DFT results

C₁₀H₁₀AuN₂Se₈ (space group No. 2) / r2SCAN+D3(BJ) / density: 3.564 g/cm^3 / average nearest-neighbor distance ⟨d_NN⟩: 1.398 Å / a-axis lattice constant: 7.819 Å / b: 8.212 Å / cell parameter along the c axis: 15.82 Å / average Se-site bond length (first coordination sphere): 1.892 Å
Fe₂Pd₈Pt (space group No. 12) / r²SCAN / density: 11.95 g/cm^3 / average nearest-neighbor distance ⟨d_NN⟩: 2.638 Å / a-axis lattice constant: 13.85 Å / b: 3.920 Å / cell parameter along the c axis: 6.213 Å / angle β between the conventional lattice vectors a and c: 107.3 degrees
Al₄Co₂Mn (space group No. 107) / r²SCAN (remark: not the ground state; doubtful) / density: 5.281 g/cm^3 / average nearest-neighbor distance ⟨d_NN⟩: 2.463 Å / a-axis lattice constant: 2.707 Å / cell parameter along the c axis: 24.09 Å / mean bond length between the Mn site and its 12 nearest neighbours: 2.538 Å
MoPtSe₃Te (space group No. 6) / r2SCAN+rVV10 / density: 7.994 g/cm^3 / average nearest-neighbor distance ⟨d_NN⟩: 2.547 Å / a-axis lattice constant: 5.962 Å / b: 3.462 Å / cell parameter along the c axis: 6.911 Å / angle β between the conventional lattice vectors a and c: 107.3 degrees
BC₃Ir₂ (space group No. 42) / PBEsol / density: 13.51 g/cm^3 / average nearest-neighbor distance ⟨d_NN⟩: 1.758 Å / a-axis lattice constant: 5.356 Å / b: 9.365 Å / cell parameter along the c axis: 8.457 Å / mean bond length between the Ir site and its 4 nearest neighbours: 2.254 Å
Al₃NbPt₂ (space group No. 123) / r²SCAN / density: 10.32 g/cm^3 / average nearest-neighbor distance ⟨d_NN⟩: 2.692 Å / a-axis lattice constant: 2.896 Å / cell parameter along the c axis: 10.82 Å / mean bond length between the Pt site and its 8 nearest neighbours: 2.659 Å
MoRe₂Se₄Te₂ (space group No. 156) / r2SCAN+rVV10 / density: 8.217 g/cm^3 / average nearest-neighbor distance ⟨d_NN⟩: 2.577 Å / a-axis lattice constant: 3.457 Å / cell parameter along the c axis: 20.29 Å / mean bond length between the Re site and its 6 nearest neighbours: 2.513 Å
Hg₃Pb₂SeTe₄ (space group No. 107) / r²SCAN / density: 8.761 g/cm^3 / average nearest-neighbor distance ⟨d_NN⟩: 2.930 Å / a-axis lattice constant: 4.472 Å / cell parameter along the c axis: 30.43 Å / average Hg-site bond length (first coordination sphere): 3.061 Å
As₂C₆Cl₂S₄ (space group No. 14) / r2SCAN+D3(BJ) / density: 2.425 g/cm^3 / average nearest-neighbor distance ⟨d_NN⟩: 1.660 Å / a-axis lattice constant: 3.498 Å / b: 8.342 Å / cell parameter along the c axis: 20.04 Å / angle β between the conventional lattice vectors a and c: 99.61 degrees
Sc₂Sn₃ (space group No. 71) / r²SCAN / density: 6.042 g/cm^3 / average nearest-neighbor distance ⟨d_NN⟩: 2.975 Å / a-axis lattice constant: 4.135 Å / b: 7.245 Å / cell parameter along the c axis: 8.185 Å / average Sn-site bond length (first coordination sphere): 3.060 Å
C₅Nb₂Si₃ (space group No. 119) / r²SCAN / density: 4.619 g/cm^3 / average nearest-neighbor distance ⟨d_NN⟩: 1.950 Å / a-axis lattice constant: 3.195 Å / cell parameter along the c axis: 23.25 Å / mean bond length between the Nb site and its 4 nearest neighbours: 2.072 Å
Fe₂NiZr₃ (space group No. 139) / PBEsol / density: 7.944 g/cm^3 / average nearest-neighbor distance ⟨d_NN⟩: 2.705 Å / a-axis lattice constant: 4.423 Å / cell parameter along the c axis: 18.98 Å / mean bond length between the Zr site and its 8 nearest neighbours: 2.719 Å
Nb2Ti4Co3 (space group P-3m1) / PBEsol / density: 7.334 g/cm^3 / average nearest-neighbor distance ⟨d_NN⟩: 2.554 Å / a-axis lattice constant: 4.292 Å / cell parameter along the c axis: 7.863 Å / average Co-site bond length (first coordination sphere): 2.739 Å
Al₃Ge₂La₃Ni (space group No. 189) / PBEsol / density: 6.024 g/cm^3 / average nearest-neighbor distance ⟨d_NN⟩: 2.796 Å / a-axis lattice constant: 7.179 Å / cell parameter along the c axis: 4.333 Å / mean bond length between the La site and its 11 nearest neighbours: 3.216 Å
AuS₂Sc (space group No. 166) / r²SCAN / density: 6.589 g/cm^3 / average nearest-neighbor distance ⟨d_NN⟩: 2.649 Å / a-axis lattice constant: 3.828 Å / cell parameter along the c axis: 18.24 Å / mean bond length between the S site and its 6 nearest neighbours: 2.684 Å
Sn2N3O10 (space group Cm) / r²SCAN / density: 3.541 g/cm^3 / average nearest-neighbor distance ⟨d_NN⟩: 1.402 Å / a-axis lattice constant: 5.999 Å / b: 15.16 Å / cell parameter along the c axis: 4.785 Å / angle β between the conventional lattice vectors a and c: 108.8 degrees